Computed values

| formula | symmetry | functional | elastic tensor component C11 [GPa] | elastic tensor component C12 [GPa] | elastic tensor component C13 [GPa] | elastic tensor component C22 [GPa] | elastic tensor component C23 [GPa] | elastic tensor component C33 [GPa] |
|---|---|---|---|---|---|---|---|---|
| RuMgCa2O6 | C2/m, #12 | r²SCAN | 257 | 83.8 | 111 | 240 | 96.5 | 255 |